First-principles data

HSEsol predicts that half-Heusler LiMgSb has a formation energy from the elements of -0.7 eV atom⁻¹. r²SCAN gives Y4MgS7 in Cm, monoclinic a formation energy from the elements of -2.3 eV atom⁻¹.